According to r2SCAN on r2SCAN+rVV10 geometries, a surface O atom (bonded to H and Al, and to Mo of the adsorbate; donating an H bond to O; 0.5 Å above the adsorbate-free surface's top heavy atom) beside intact adsorbed MoF6 on hydroxylated α-Al2O3(0001) termination with 15.3 μ-OH/nm² (coverage 0.73 per nm²) (remark: a bond of the surface opens; less sure, as electrons probably drifted into a level that the hole pulls down) has a Bader charge of O (with the core hole, counting its charge) of -0.82 e.

According to r2SCAN on r2SCAN+rVV10 geometries, a surface O atom (bonded to Ga, and to Si of the adsorbate; 0.5 Å below the adsorbate-free surface's top heavy atom) beside reacted Si2Cl6 (split into Cl5Si2 (on O and Zn) and Cl (on Ga)) on clean a-InGaZnO4 slab (coverage 0.86 per nm²) (remark: one small patch, and a learned potential made the glass; other products may be lower) has a Bader charge of O (ground state) of -1.47 e and a Bader charge of O (with the core hole, counting its charge) of -0.86 e.

According to r2SCAN meta-GGA, the complex formed by an oxygen self-interstitial and an oxygen self-interstitial in low quartz (SiO2) (charge -2, atom: O with 1 O at 1.48 Å and 1 Si at 1.76 Å, part of the defect) has a Bader charge of O (ground state) of -0.83 e and a change in the Bader charge of O (from the perfect crystal) of 0.79 e.

According to r2SCAN meta-GGA, the complex formed by an aluminum-on-hafnium substitution and a hydrogen interstitial in monoclinic HfO2 (charge 0, atom: O with 3 Hf at 2.05 to 2.11 Å, 2.9 Å from the defect) has a Bader charge of O (ground state) of -1.30 e and a change in the Bader charge of O (from the perfect crystal) of 0.05 e.

According to r2SCAN on r2SCAN+rVV10 geometries, a surface O atom (bonded to Zr, and to Hf of the adsorbate; accepting an H bond from O; 0.4 Å above the adsorbate-free surface's top heavy atom) beside the adsorbed product of the step O-H* + Hf(NEtMe)4 → O-Hf(NEtMe)3* + HNEtMe on hydroxylated monoclinic ZrO2 (-111) facet with 4.5 μ-OH groups per nm² (coverage 0.75 per nm²) (remark: the product may have lower forms) has a Bader charge of O (ground state) of -1.23 e and a Bader charge of O (with the core hole, counting its charge) of -0.75 e.

According to r2SCAN on r2SCAN+rVV10 geometries, an O atom (in CO; bonded to C; one of 2 alike) of reacted W(CO)6 (split into C4O4W (on Ir and O) and 2 × CO (on Ir)) on Ir(111) slab with a p(2×2) array of O adatoms in threefold fcc positions (¼ monolayer) (coverage 0.98 per nm²) (remark: other products may be lower) has a Bader charge of O (ground state) of -1.10 e, a Bader charge of O (with the core hole, counting its charge) of -0.69 e and an adsorbate's gain of Bader electrons with the core hole (which overstates the charge transfer) of 0.96.

At the r2SCAN meta-GGA level, an yttrium-on-zirconium substitution in monoclinic HfZrO4 (Pc) (polar orthorhombic phase, Hf and Zr in alternate (001) planes, charge -1, atom: O with 1 Hf at 2.05 Å, 1 Zr at 2.08 Å and 1 Y at 2.15 Å, 2.2 Å from the defect) shows a Bader charge of O (ground state) of -1.34 e and a change in the Bader charge of O (from the perfect crystal) of -0.02 e.